rev-vdW-DF2 run on 2H-SnS₂ (space group P-3m1, no. 164), (0001)-plane biaxial strain: -1.5% finished: V/N = 22.6 A^3/atom